compound  space group  system  functional  remark  result
MnNi23Sn8  Amm2, no. 38  -  r²SCAN  -  formation energy -0.13 eV per atom
Al2AsP  Pna2_1, no. 33  -  r²SCAN+rVV10  -  bulk modulus B 84 GPa
CoSc5Nb6O24  P-1  -  r²SCAN  -  largest local moment 2.87 μ_B; saturation magnetisation μ_0M_s 0.00 T; energetic preference for ferromagnetism over the lowest-lying alternative ordering -2.4 meV per magnetic atom
Be20PoS19  I-4, no. 82  -  G0W0 with spin-orbit coupling  -  theoretical band gap 3.83 eV
Rb3MnCr4Sb2O14  P-1, no. 2  -  r²SCAN  -  magnetization M 0.00 μB/atom
Hf2RuAu  P4/nmm  -  r²SCAN  -  average volume per atom 18.1 Å³/atom
Hf4Nb8TlSi12Sb8Te4  Cm, no. 8  -  r²SCAN+rVV10  -  crystallographic density D_x 7.63 g/cm^3; cohesive energy E_c 5.26 eV per atom; density of states at the Fermi level 0.24 per eV per atom
Tb3NiAlO7  P6_3, no. 173  -  r²SCAN+U  4f moments left out; the magnetic order is undecided  magnetization M 0.17 μB/atom
TiFeGe  Pnma  interstitial O  r²SCAN  -  O binding energy (one added atom) 1.73 eV; V(host + one O atom) − V(host) 8.8 Å^3; change in the cell's net magnetic moment due to a single oxygen interstitial 0.53 μ_B
La3As2Se  Immm  -  PBEsol  -  formation energy -1.75 eV per atom
SiAs4Se8  F-43m, no. 216  -  r²SCAN+rVV10  -  magnetization M 0.00 μB/atom
NbRh3Pd2  P-3m1, no. 164  -  r²SCAN  -  magnetization M 0.00 μB/atom